## BrCuHgS [Pmma, #51]
HSE06 hybrid DFT results
theoretical VBM–CBM gap: 1.9 eV